Calculated properties

Cs₂CdClF₃ (Immm) / PBE+D3(BJ) (remark: doubtful: the cell and its end members may not have kept one structure) / energy of mixing from Cs2CdCl4 and Cs2CdF4 in the I4/mmm structure 94.20 meV/atom